{"formula": "magnesium monoxide", "case": "(001) surface, thickness t = 12.7 Å", "xc": "DFT (PBE)", "electron affinity [eV]": 1.6, "expt.": "MgO (Fm-3m): electron affinity = 1 eV"}